Simulation summary

Mo-decorated Σ9 (221)[1-10] symmetric tilt grain boundary in fcc Ir, substitutional at Ir site, 2.25 solute atoms/nm² by LAK + Landauer transport (remark: the same calculation in r2SCAN missed its lab check on pure metals' clean boundaries; may not be converged) => ΔγGB (specific resistance change from the clean GB) 0.119 fΩ m², resistance-area product 0.794 fΩ m², electron reflection coefficient R (mean) 60.5 %, Landauer conductance per unit area 0.7619 ×10¹⁵ S/m²